Computed values

At the GGA-PBE level, orthorhombic V₂RuCoSi₂ [Pmn2₁, #31] ([010], [001] shear strain component = +3.6%) shows a calculated VBM–CBM gap of 0.0 eV.
At the HSE06@PBE level, hexagonal AlBNP [P-6m2, #187] (+1% biaxial strain parallel to (0001)) shows a calculated VBM–CBM gap of 0.5 eV.